Simulation summary

hydroxylated monoclinic HfO2(-111), with 2.3 terminal OH and 2.3 bridging OH per nm², O atom (in C5O5W; bonded to C, and to Hf of the surface; one of 2 alike) of the adsorbed product of the step W(CO)6 → W(CO)5* + CO, coverage 0.76 per nm²
functional: HSE06 ΔSCF on r2SCAN+rVV10 geometries
remark: its lab check passed, but had no case like this; the product may have lower forms
core-level O 1s binding energy (from the vacuum level of the adsorbate-free surface, calibrated to one measured line): 538.29 eV
core-level O 1s binding-energy shift (relative to the substrate's own line): 3.09 eV

α-cristobalite SiO2(101) with 4.9 single silanols per nm², surface O atom (bonded to Si, and to V of the adsorbate; 0.4 Å below the adsorbate-free surface's top heavy atom) beside the adsorbed product of the step O-VCl3* + H2O + H2O → O-VCl2(OH)* + HCl + H2O (earlier: VCl4 binds at O-H and loses Cl as HCl), coverage 0.61 per nm²
functional: HSE06 ΔSCF on r2SCAN+rVV10 geometries
remark: its lab check passed, but had no case like this; the product may have lower forms
core-level O 1s binding energy (from the vacuum level of the adsorbate-free surface, calibrated to one measured line): 537.74 eV
core-level O 1s binding-energy shift (relative to the substrate's own line): -0.21 eV

hydroxyl-covered monoclinic ZrO2(-111) with a bridging OH density of 4.5 × 10¹⁴ cm⁻², surface O atom (bonded to H and Zr, and to Ta of the adsorbate; 0.8 Å above the adsorbate-free surface's top heavy atom) beside intact adsorbed Ta(NMe2)5, adsorption density 0.75 nm⁻²
functional: r2SCAN ΔSCF on r2SCAN+rVV10 geometries
remark: its lab check passed, but had no case like this; at best metastable, as a reacted form is lower; a bond of the surface opens
core-level O 1s binding energy (from the vacuum level of the adsorbate-free surface, calibrated to one measured line): 535.43 eV
core-level O 1s binding-energy shift (relative to the substrate's own line): 0.77 eV
initial-state part of the O 1s shift (relative to the substrate's own line): -0.03 eV
final-state (screening) part of the O 1s shift (relative to the substrate's own line): 0.80 eV

bare amorphous Al2O3 substrate, O atom (bonded to H and C, and to Al of the surface) of intact adsorbed MeOH, adsorption density 0.90 nm⁻²
functional: HSE06 ΔSCF on r2SCAN+rVV10 geometries
remark: one small patch, and a learned potential made the glass; at best metastable, as a reacted form is lower
core-level O 1s binding energy (from the vacuum level of the adsorbate-free surface, calibrated to one measured line): 541.04 eV
core-level O 1s binding-energy shift (relative to the substrate's own line): 4.22 eV